First-principles data

compound, space group, system, functional, remark, result
trigonal Cd4Hg3MgS8, "P3m1, No. 156", "aluminum on the mercury site (AlHg) (site 3 of 3), 1 out of 9", r2SCAN+D3(BJ), -, theoretical maximum gap around the Fermi energy 0.777 eV; theoretical gap between the highest occupied and lowest unoccupied levels 0.000 eV
NaTaN2, I-42d, "(110) surface, 3.8 Å film", TASK, -, ionization energy 3.66 eV
orthorhombic Al2Ba3GeSi, "Imm2, No. 44", "(010) surface, d_slab = 12.5 Å", PET-MAD-S 1.6 (machine-learned potential), -, surface energy σ 0.82 J/m^2
rhombohedral C2CdCoO6, "R-3, No. 148", "neutral cobalt vacancy (VCo), 40-atom simulation cell, with respect to the elemental phases", r2SCAN meta-GGA, doubtful, formation energy E_f 3.80 eV
triclinic Al7Cu, "P1, No. 1", "neutral aluminum vacancy (VAl) (next to 11 Al and 1 Cu), 32-atom host supercell, Cu-rich regime", HSE06 hybrid DFT, doubtful: it includes the strain energy of another functional's geometry, formation energy E_f 0.51 eV
RbSe2Ti, -, "slab model of the (001) surface, roughly 8 angstroms thick, using the ordered phase's crystallographic axes, outermost selenium atoms replaced by sulfur", DFT-LDA, -, magnetization M 0.25 μB/atom
Ti3W2Zn, -, "slab model of the (110) surface, approx. thickness 9 Å, Hf instead of the outermost Ti", HSEsol, -, workfunction 4.61 eV
monoclinic Ca2GaPd6, "C2/m, No. 12", "indium on the palladium site (InPd) (11-fold site), 1 out of 24", PET-OMat-S (machine-learned potential), -, energy of substitution -0.19 eV
tetragonal AuCo2Hf5, "I4/mcm, No. 140", "neutral interstitial hafnium (Hf_i), calculated in a cell of 32 atoms", HSEsol, -, density of electronic states g(E) within roughly 0.4 eV on either side of the Fermi level 0.627 states/eV per atom
ZrCo2P2, P-3m1, "(11-20) surface, 7.3 Å film", r2SCAN meta-GGA, -, density of electronic states g(E) within roughly 0.2 eV on either side of the Fermi level 0.855 states/eV per atom
Pb6CdTe7, I4/mmm, -, r2SCAN meta-GGA, -, a-axis lattice constant 4.572 Å; cell length c 45.42 Å
tetragonal H4KMgRb, "I4mm, No. 107", -, HSE06 hybrid DFT, -, theoretical maximum gap around the Fermi energy 4.355 eV; theoretical gap between the highest occupied and lowest unoccupied levels 4.355 eV